Compound; Space group; System; Theory; Energy of substitution [eV]
Pt₇In; No. 225; lead-for-indium substitution (Pb_In), sublattice concentration 1/4; HSE06; 1.2
AgIn₃P₂Te₂; No. 115; lead-for-indium substitution (Pb_In) (next to 2 P and 2 Te), sublattice concentration 1/12; r2SCAN+rVV10; 1.3